Computed values

Crystal & Space group & System & expt. & Method & Remark & Surface energy γ [J/m²] \\
\hline
moganite (SiO$_{2}$) & - & (001)-oriented surface, t$_{film}$ = 13.7 Å & SiO2 (phase not stated): mean surface energy = 0.287 J/m² (surface free energy in vacuo) & DFT (LDA) & doubtful: it includes the strain energy of another functional's geometry & 2.33 \\
Al$_{2}$CO (11-20) & No. 187 & t$_{film}$ = 5.2 Å & - & optB88-vdW & doubtful: it includes the strain energy of another functional's geometry & 1.50 \\
Cs5Sr2BiSb2 & I4mm & (100) surface, 9.0 Å film & - & PET-OMAD-S (machine-learned potential) & doubtful: the cells may differ in a second way, such as a distortion that only some of them made, so their differences needn't come from the stated change & 0.26 \\
CaCl$_{2}$ (110) & No. 225 & t$_{film}$ = 9.4 Å & - & MACE-MPA-0 (machine-learned potential) & - & 0.20 \\
ordered Ge$_{0.5}$Si$_{0.5}$O$_{2}$ (010) & No. 14 & t$_{film}$ = 8.7 Å & - & rigid-ion Morse (force field) & - & 1.89 \\
Pt2GeSi & Pmma & (100) surface, 5.0 Å film & - & PET-OMAD-S (machine-learned potential) & - & 0.71 \\
orthorhombic NiGe (001) & No. 62 & t$_{film}$ = 11.5 Å & - & DFT (LDA) & doubtful: it includes the strain energy of another functional's geometry & 1.93 \\
CoAg & P-6m2 & (11-20) surface, 5.3 Å film & - & MACE-MPA-0 (machine-learned potential) & - & 0.93 \\